Calculated properties

Mg3AsSb (Pm)
functional: PBE
computed widest gap near the Fermi level: 0.404 eV
computed gap between filled and empty levels: 0.404 eV

Ag2Cd (Immm)
functional: SevenNet-l3i5 (machine-learned potential)
formation energy: -0.07 eV per atom

2H-GaP, neutral hydrogen at an interstitial site (H_i), 36-atom simulation cell, Ga-rich chemical potentials
functional: PBEsol
formation energy: 1.84 eV

Li2AlGaO4 (C2221)
functional: PBE
volume: 11.2 Å³ per atom

SnS2 (Fd-3m)
functional: PET-MAD-S 1.6 (machine-learned potential)
bulk modulus: 47 GPa
measured: SnS2 (berndtite, P-3m1): bulk modulus 29 GPa (single crystal, linear P-V fit to 5 GPa, static compression)

Bi2SeSI2 (Pmc21)
functional: PBEsol
computed band gap: 1.42 eV

(001) MnS2 surface (Pa-3), 11.0 Å thin film
functional: PBE
net magnetic moment: 0.67 μB per atom

GeSe2 (Fdd2)
functional: SevenNet-l3i5 (machine-learned potential)
volume: 34.1 Å³ per atom

ZnFeNiO4 (Imma), neutral O vacancy (next to 1 Fe, 2 Ni and 1 Zn), 28-atom cell, from the pure elements
functional: PBE
formation energy: 3.06 eV

CoAl, (100) film, about 8 Å thick (on the ordered crystal's own axes)
functional: WC
computed band gap: 0.00 eV

CaFe2PAs (I4mm), neutral phosphorus on the arsenic site (P_As), calculated in a cell of 25 atoms
functional: PBEsol
density of states within about 0.4 eV of the Fermi level: 0.536 states/eV per atom

Nb4CN3 (Pm-3m)
functional: PBE
density of states within about 0.4 eV of the Fermi level: 0.482 states/eV per atom
highest zone-centre vibration of the computed cell: 555.5 cm⁻¹

cubic Y2O3 (Ia-3), neutral oxygen vacancy defect (v_O), 40-atom simulation cell, O-rich chemical potentials
functional: MACE-MPA-0 (machine-learned potential)
formation energy: 5.68 eV

Ti4Nb3Al9 (P4/mmm), Hf substituting for Ti (site 2 of 3), 1 in 8
functional: PET-OMat-S (machine-learned potential)
substitution energy: 0.28 eV

(11-20) HfZrCN surface (R3m), 8.1 Å thin film
functional: PBEsol
surface energy: 3.32 J/m²

(100) FeB-type HfSi surface (Pnma), 6.9 Å thin film
functional: PBE
density of states within about 0.2 eV of the Fermi level: 0.500 states/eV per atom